Formula; Case; Method; Remark; Only stable charge state within the gap of amorphous InGaZnO4 [e]
Ge substituting for Ga together with added H near the amorphous SiO2/amorphous InGaZnO4 interface (structural model 2); within non-crystalline InGaZnO4, 4.1 Å from interface no. 1; HSE06; "one site in one model; shallow levels aren't counted"; 2
defect complex of Al_Ga and H near the interface of amorphous HfO2 on amorphous InGaZnO4; within non-crystalline InGaZnO4, 6.4 Å from interface no. 1; HISS; "one site in one model; shallow levels aren't counted"; 1
V_O near the a-Al2O3/a-InGaZnO4 interface; distance to interface 2 = 3.9 Å, in a-InGaZnO4, nearest neighbors 3 × Ga, 1 × Zn; r2SCAN; "one site in one model; shallow levels aren't counted; a lower structure may be missing"; 2